{"compound": "CSn", "space_group": "R-3m, No. 166", "system": "(11-20) slab, 7.1 Å film", "method": "DFT-r2SCAN", "DOS near E_F (about ±0.2 eV) [states/eV per atom]": 0.158}
{"compound": "Mg5LaAg4", "space_group": "P4/mmm", "method": "DFT-r2SCAN", "DOS near E_F (about ±0.2 eV) [states/eV per atom]": 0.468}
{"compound": "Ni4Pd4Pt", "space_group": "I4/mmm, No. 139", "system": "(100) slab, 8.0 Å film", "method": "DFT-r2SCAN", "DOS near E_F (about ±0.2 eV) [states/eV per atom]": 0.886, "spin polarization around the Fermi energy [%]": -67.32, "largest atomic spin magnetic moment [μB]": 1.046}
{"compound": "HfIn2Pd4Zr", "space_group": "P-6m2, No. 187", "system": "(11-20) slab, 11.2 Å film", "method": "DFT-HSE06", "DOS near E_F (about ±0.2 eV) [states/eV per atom]": 0.515}